Computed values

Li3Y4MgSn4Bi4 (Amm2); r2SCAN+rVV10, for the best-conducting or the mean polarisation; energy of the lowest plasmon for the best-conducting or the mean polarisation 14.08 eV